When a neutral Al-on-Ga antisite in GaAl2N3 [P3m1] (under +2% of biaxial strain in the (0001) plane ({111} on the underlying cubic axes), 24-atom cell, from the pure elements) is calculated with DFT (LDA) (remark: doubtful: it includes the strain energy of another functional's geometry), the E_form is -1.71 eV. We ran DFT (r2SCAN) on a neutral H interstitial in Si2CGe [P3m1] (32-atom cell, from the pure elements) and found that its E_form is 1.04 eV. When a neutral As antisite on the In site in CuPt-ordered In0.5Ga0.5As [R3m] (28-atom cell, chemical potentials of the pure elements) is calculated with PBEsol+D3(BJ) (remark: doubtful: it includes the strain energy of another functional's geometry), the E_form is 1.61 eV. When a neutral W vacancy in WMoSSe3 [P3m1] (24-atom cell, from the pure elements) is calculated with r2SCAN+D3(BJ), the E_form is 5.04 eV. When a neutral Al vacancy in La-Al-Pb compound LaAl2Pb2 [P-3m1] (30-atom cell, chemical potentials of the pure elements) is calculated with DFT (PBE), the E_form is 0.25 eV. When a neutral Ti vacancy in TiCoSi [P31m] (27-atom cell, from the pure elements) is calculated with SevenNet-l3i5 (machine-learned potential), the E_form is 2.87 eV. When a neutral Ti antisite on the Si site in titanite (TiCaSiO5) [C2/c] (32-atom cell, chemical potentials of the pure elements) is calculated with DFT (PBEsol), the E_form is -0.12 eV. When a neutral Ge vacancy (site 2 of 6) in ordered Ge0.75Si0.25 [P3m1] (in the germanium-rich limit, using a cell of 32 atoms) is calculated with DFT (PBEsol) (remark: doubtful), the E_form is 2.13 eV. When a neutral Ti-on-Co antisite (6-fold site) in Ti4Co7Ge6 [Im-3m] (34-atom cell, from the pure elements) is calculated with DFT (r2SCAN) (remark: doubtful: it includes the strain energy of another functional's geometry), the E_form is 1.38 eV. When a neutral N vacancy (next to 2 Hf and 4 Zr) in ordered Hf0.5Zr0.5N [P4/mmm] (32-atom cell, chemical potentials of the pure elements) is calculated with DFT (PBEsol), the E_form is 3.48 eV. We ran MACE-MPA-0+D3(BJ) (machine-learned potential) on a neutral Sn vacancy in zinc tin oxide Zn2Sn3O8 [P63mc] (26-atom cell, chemical potentials of the pure elements) and found that its E_form is 9.96 eV. When a neutral Zn interstitial in nickel zinc oxide Ni3Zn2O8 [P63mc] (26-atom cell, chemical potentials of the pure elements) is calculated with DFT (r2SCAN), the E_form is -2.26 eV.